cubic AlCa3O in Pm-3m, no. 221 / DFT-r2SCAN / unit cell dimension a 4.824 Å
orthorhombic Hf3P in Cmcm, no. 63 / DFT-r2SCAN / unit cell dimension a 3.503 Å / length of lattice vector b 10.37 Å / c 8.427 Å / density 12.30 g/cm^3 / average nearest-neighbor distance ⟨dNN⟩ 2.677 Å / shortest interatomic distance 2.652 Å
SrRuO3 in I4/mcm, Cd substituting for Ru, 1 in 8 / DFT-r2SCAN / unit cell dimension a 5.544 Å / c 8.087 Å / average nearest-neighbor distance at the 6-coordinate dopant site 2.165 Å / relative change in volume per atom 2.463 %
orthorhombic NbSi4Ti in F222, no. 22 / DFT-r2SCAN / unit cell dimension a 4.800 Å / length of lattice vector b 8.316 Å / c 8.589 Å / density 4.904 g/cm^3 / average nearest-neighbor distance ⟨dNN⟩ 2.537 Å / mean bond length at the Ti site for 14-fold coordination 2.843 Å